Computed values

Formula	Space group	Method	MAE per unit volume [MJ/m³]	Magnetic anisotropy energy (MAE) [meV per magnetic atom]
Cr3AlB4	Pmmm	r²SCAN with spin–orbit coupling	0.079	0.012